Crystal & Case & Method & Remark & Energy relative to the polar Pca21 phase [meV per formula unit] \\
\hline
tin-doped ZrO$_2$, antipolar orthorhombic phase (Pbca), dopant concentration 6.25% of cation sites & σ = 0, single SQS configuration, Zr$_{30}$Sn$_2$O$_{64}$ & PBEsol & not checked against measurements & -9.9 \\
monoclinic P21/c phase of HfO$_2$ with 12.5% substitutional W on the cation sublattice, compensated by vacancies on 6.25% of the same sublattice & σ = 0, single SQS configuration, Hf$_{26}$W$_4$O$_{64}$ & PBEsol & not checked against measurements & -66.4 \\
monoclinic (P21/c) HfO2 with Al on 12.5% of the cation sites, Ge on 6.25% of the cation sites and compensating vacancies on 3.12% of the O sites & stress-free, one quasi-random Hf26Al4Ge2O62 cell & r2SCAN & not checked against measurements; the polar phase is strongly distorted & -80.4 \\
tetragonal P42/nmc ZrO$_2$ co-doped with Y on 12.5% of cation sites and F on 6.25% of anion sites & σ = 0, single SQS configuration, Zr$_{28}$Y$_4$O$_{60}$F$_4$ & r2SCAN & the same calculation in r2SCAN+rVV10 missed its lab check & 13.4 \\
P21/c-phase HfO$_2$ with 12.5% of cation sites La, 6.25% of cation sites Ge and 3.12% of O sites vacant to compensate charge & σ = 0, single SQS configuration, Hf$_{26}$La$_4$Ge$_2$O$_{62}$ & r2SCAN+rVV10 & not checked against measurements; the polar phase is strongly distorted; the monoclinic phase is strongly distorted & 8.9 \\
calcium and molybdenum co-doped o-HfO$_2$ (Pbcn), dopant contents 6.25% Ca and 6.25% Mo of cation sites & σ = 0, single SQS configuration, Hf$_{28}$Ca$_2$Mo$_2$O$_{64}$ & PBEsol & not checked against measurements & 45.7 \\
P21/c Hf$_{0.5}$Zr$_{0.5}$O$_2$ with 12.5% of the cations replaced by Fe, charge-balanced by O vacancies at 3.12% site concentration & σ = 0, single SQS configuration, Hf$_{14}$Zr$_{14}$Fe$_4$O$_{62}$ & r2SCAN & not checked against measurements & -51.3 \\
monoclinic HfO$_2$, space group P21/c, with Ti substituted on 6.25% of the cation sublattice & σ = 0, single SQS configuration, Hf$_{30}$Ti$_2$O$_{64}$ & LDA & not checked against measurements & -54.0 \\
tetragonal P42/nmc ZrO$_2$ co-doped with Gd on 3.12% of cation sites and F on 1.56% of anion sites & σ = 0, single SQS configuration, Zr$_{31}$GdO$_{63}$F & PBEsol & the same calculation in r2SCAN+rVV10 missed its lab check & 26.8 \\
P21/c ZrO$_2$ with 6.25% of the cations replaced by Nd, charge-balanced by O vacancies at 1.56% site concentration & σ = 0, single SQS configuration, Zr$_{30}$Nd$_2$O$_{63}$ & PBEsol & not checked against measurements & -31.5 \\
Lu+Nb co-substituted ZrO$_2$ with the tetragonal P42/nmc structure (cation-site fractions: 12.5% Lu, 12.5% Nb) & σ = 0, single SQS configuration, Zr$_{24}$Lu$_4$Nb$_4$O$_{64}$ & HSE06 on r2SCAN+rVV10 geometries & the same calculation in r2SCAN+rVV10 missed its lab check & -8.8 \\
P42/nmc Hf$_{0.5}$Zr$_{0.5}$O$_2$ containing 12.5 cation% Y, 6.25 cation% Ge and compensating vacancies on 3.12% of O sites & σ = 0, single SQS configuration, Hf$_{13}$Zr$_{13}$Y$_4$Ge$_2$O$_{62}$ & r2SCAN+rVV10 & this method missed its lab check & -40.1 \\
antipolar Pbca phase of ZrO$_2$ with 12.5% cation-site La and 6.25% anion-site F substitution & σ = 0, single SQS configuration, Zr$_{28}$La$_4$O$_{60}$F$_4$ & r2SCAN & not checked against measurements & 0.4 \\
monoclinic (P21/c) HfO$_2$ where Sc occupies 6.25% of the cation sites and F occupies 3.12% of the anion sites & σ = 0, single SQS configuration, Hf$_{30}$Sc$_2$O$_{62}$F$_2$ & LDA & not checked against measurements & -48.5 \\
charge-compensated La-doped tetragonal HfO$_2$ (P42/nmc) with La on 18.8% of cation sites and vacancies on 4.69% of O sites & σ = 0, single SQS configuration, Hf$_{26}$La$_6$O$_{61}$ & r2SCAN+rVV10 & this method missed its lab check; the polar phase is strongly distorted; the tetragonal cell is distorted, and is tetragonal only on average & -47.0 \\
La+Ta co-substituted Hf$_{0.5}$Zr$_{0.5}$O$_2$ with the tetragonal P42/nmc structure (cation-site fractions: 3.12% La, 3.12% Ta) & σ = 0, single SQS configuration, Hf$_{15}$Zr$_{15}$LaTaO$_{64}$ & r2SCAN+rVV10 & this method missed its lab check & 46.8 \\
tetragonal P42/nmc phase of HfO$_2$ with 4.69% of the O sublattice left vacant without charge compensation & supercell of Hf$_{32}$O$_{61}$, σ$_{ij}$ = 0 for all components & r2SCAN & the same calculation in r2SCAN+rVV10 missed its lab check; the tetragonal cell has distorted in this method & 68.4 \\
nonpolar orthorhombic Pbcn polymorph of HfO$_2$ at an Sn cation fraction of 3.12% & σ = 0, single SQS configuration, Hf$_{31}$SnO$_{64}$ & r2SCAN+rVV10 & not checked against measurements & 53.9 \\
charge-compensated Pb-doped tetragonal HfO$_2$ (P42/nmc) with Pb on 3.12% of cation sites and vacancies on 1.56% of O sites & σ = 0, single SQS configuration, Hf$_{31}$PbO$_{63}$ & PBEsol & the same calculation in r2SCAN+rVV10 missed its lab check; the tetragonal cell is distorted, and is tetragonal only on average & 52.7 \\
P21/c HfO$_2$ with 12.5% of the cations replaced by Sc, charge-balanced by O vacancies at 3.12% site concentration & σ = 0, single SQS configuration, Hf$_{28}$Sc$_4$O$_{62}$ & HSE06 on r2SCAN+rVV10 geometries & not checked against measurements & -67.2 \\
lutetium and niobium co-doped o-HfO$_2$ (Pbcn), dopant contents 6.25% Lu and 6.25% Nb of cation sites & σ = 0, single SQS configuration, Hf$_{28}$Lu$_2$Nb$_2$O$_{64}$ & r2SCAN & not checked against measurements & 17.8 \\
tetragonal (P42/nmc) HfO2 with La on 3.12% of the cation sites, Gd on 3.12% of the cation sites and compensating vacancies on 1.56% of the O sites & stress-free, one quasi-random Hf30LaGdO63 cell & HSE06 on r2SCAN+rVV10 geometries & the same calculation in r2SCAN+rVV10 missed its lab check; the tetragonal cell is distorted, and is tetragonal only on average & 16.5 \\
monoclinic ZrO$_2$, space group P21/c, with Ge substituted on 9.38% of the cation sublattice & σ = 0, single SQS configuration, Zr$_{29}$Ge$_3$O$_{64}$ & PBEsol & not checked against measurements; the polar phase is strongly distorted & -39.8 \\
nonpolar orthorhombic Pbcn polymorph of HfO$_2$ at an Zr cation fraction of 50% & σ = 0, single SQS configuration, Hf$_{16}$Zr$_{16}$O$_{64}$ & HSE06 on r2SCAN+rVV10 geometries & not checked against measurements & 19.5 \\
tetragonal P42/nmc Hf$_{0.5}$Zr$_{0.5}$O$_2$ co-doped with Ga on 6.25% of cation sites and F on 3.12% of anion sites & σ = 0, single SQS configuration, Hf$_{15}$Zr$_{15}$Ga$_2$O$_{62}$F$_2$ & LDA & the same calculation in r2SCAN+rVV10 missed its lab check & 22.1 \\
antipolar orthorhombic (Pbca) Hf$_{0.5}$Zr$_{0.5}$O$_2$ doped with 18.8 cat.% Sc, charge-compensated by oxygen vacancies on 4.69% of the O sites & σ = 0, single SQS configuration, Hf$_{13}$Zr$_{13}$Sc$_6$O$_{61}$ & HSE06 on r2SCAN+rVV10 geometries & not checked against measurements; the polar phase is strongly distorted; a more distorted form of the stress-free polar phase is lower & -6.3 \\
Al/Ce co-doped Hf$_{0.5}$Zr$_{0.5}$O$_2$ (12.5/6.25 cat.%, antipolar o-phase, Pbca) with 3.12% of its O sites vacant for charge balance & σ = 0, single SQS configuration, Hf$_{13}$Zr$_{13}$Al$_4$Ce$_2$O$_{62}$ & r2SCAN & not checked against measurements & 6.0 \\
P21/c ZrO$_2$ with 6.25% of the cations replaced by Lu and 6.25% by Nb & σ = 0, single SQS configuration, Zr$_{28}$Lu$_2$Nb$_2$O$_{64}$ & PBEsol & not checked against measurements & -48.9 \\
Gd+Nb co-substituted HfO$_2$ with the tetragonal P42/nmc structure (cation-site fractions: 3.12% Gd, 3.12% Nb) & σ = 0, single SQS configuration, Hf$_{30}$GdNbO$_{64}$ & LDA & the same calculation in r2SCAN+rVV10 missed its lab check & 56.9 \\
P42/nmc HfO$_2$ containing 6.25 cation% Al, 3.12 cation% Ti and compensating vacancies on 1.56% of O sites & σ = 0, single SQS configuration, Hf$_{29}$Al$_2$TiO$_{63}$ & LDA & the same calculation in r2SCAN+rVV10 missed its lab check; the tetragonal cell is distorted, and is tetragonal only on average & -2.9 \\
antipolar orthorhombic (Pbca) ZrO2 with Sr on 6.25% of the cation sites and compensating vacancies on 3.12% of the O sites, with the dopants filling adjacent cation planes in turn, normal to the polar phase's c axis & supercell of Zr$_{30}$Sr$_2$O$_{62}$, σ$_{ij}$ = 0 for all components & LDA & not checked against measurements & -5.1 \\
lanthanum and niobium co-doped o-HfO$_2$ (Pbcn), dopant contents 3.12% La and 3.12% Nb of cation sites & σ = 0, single SQS configuration, Hf$_{30}$LaNbO$_{64}$ & PBEsol & not checked against measurements & 53.7 \\